When ordered Ge$_{0.4}$Si$_{0.6}$ [C2/m, monoclinic] is calculated with DFT (PBEsol), the minimum interatomic distance excluding H atoms is 2.345 angstrom. We ran optB88-vdW on a sheet of TaSe2 [P63/mmc] (1 layer) and found that its density of states N(E) averaged over approximately E$_{F}$ ± 0.2 eV is 0.816 states/eV per atom. We ran revPBE on the AlRhCo (11-20) surface [P3m1, trigonal] (6.7-Å-thick slab) and found that its workfunction is 4.16 eV. When Bi substituting for Ge (Bi$_{Ge}$) (next to 1 Ge and 3 Sn) in SnGeSi [P3m1, trigonal] (1 out of 8) is calculated with r2SCAN meta-GGA, the a is 4.209 angstrom, the unit-cell edge length c is 10.38 angstrom, the ⟨d⟩ from the doped site to its 4 NNs is 2.820 angstrom and the ΔV$_{atom}$/V$_{atom}$ is 3.108 %.